First-principles data

Crystal	Space group	Case	Method	Remark	Substitutional energy [eV]
TaIrCoAl intermetallic	#160	Al-site Ge, 1 in 8	HSE06	doubtful: it includes the strain energy of another functional's geometry	2.10
hafnium zirconium nitride Hf₃Zr₂N₅	#139	N-site B (next to 1 Hf and 5 Zr), 1 in 25	MACE-MPA-0 (machine-learned potential)	-	1.50
scandium iron iridium boride Sc₂FeIr₅B₂	#127	B-site Ga, 1 in 8	SevenNet-0 (machine-learned potential)	-	0.47
Ca₃La₃Sn₄ intermetallic	#38	La-site Zr (site 1 of 2), 1 in 9	HSE06	-	1.70
strontium rhodium aluminum silicide SrRhAl₄Si₂	#123	Al-site Hg, 1 in 16	mBEEF	doubtful: it includes the strain energy of another functional's geometry	1.06
yttrium iron germanide Y₄FeGe₈	#25	Ge-site Si (site 1 of 8), 1 in 16	GGA-PBEsol	-	0.31
strontium gallium silicide SrGaSi	#187	Ga-site Al, 1 in 8	PET-MAD-S 1.6 (machine-learned potential)	-	0.22
CN₂Nb₂Zr	#164	Zr-site Hf, 1 in 4	mBEEF	doubtful: it includes the strain energy of another functional's geometry	-0.04
Ba2Ag5BiS6	C2/m	P substituting for S (next to 1 Ag, 3 Ba and 2 Bi), 1 in 18	PET-MAD-S 1.6 (machine-learned potential)	-	1.66
β-gallium(II) sulfide	#194	S-site Zn, 1 in 16	LDA	doubtful: it includes the strain energy of another functional's geometry	3.48
palladium nickel germanide PdNiGe	#129	Pd-site Pb, 1 in 8	HSE06	-	3.99
PbTi3O7	P21/m	In substituting for Pb, 1 in 4	GGA-PBEsol	doubtful: the cell isn't fully relaxed	0.75